Computed values

trigonal Ru2Mo2CP3 (P3m1, #156) by r²SCAN → volume 13 Å³/atom
tetragonal Cu2HgCl4 (copper mercury chloride) (I-42m, #121) by r²SCAN → density 4.650 g/cm³, mean distance to the nearest neighbour 2.346 Å, lattice constant a 5.279 Å, mean distance from the Cl site to its 3 nearest neighbours 2.396 Å